Simulation summary

[r2SCAN] Th2Zr3Ge4 [Pnma, orthorhombic]: E_surf for the lowest-energy termination of the most easily formed face = 1.36 J m⁻², electron work function for the energetically most favorable surface orientation and termination = 4.10 eV
[r2SCAN] Sc2Rh3Au3 [Pmmm, orthorhombic]: E_surf for the lowest-energy termination of the most easily formed face = 1.12 J m⁻², electron work function for the energetically most favorable surface orientation and termination = 4.50 eV
[PBEsol] Sc2CO [R-3m, rhombohedral]: E_surf for the lowest-energy termination of the most easily formed face = 1.29 J m⁻², electron work function for the energetically most favorable surface orientation and termination = 3.33 eV
[r2SCAN+rVV10] CeTe [Fm-3m]: E_surf for the lowest-energy termination of the most easily formed face = 0.63 J m⁻², electron work function for the energetically most favorable surface orientation and termination = 2.92 eV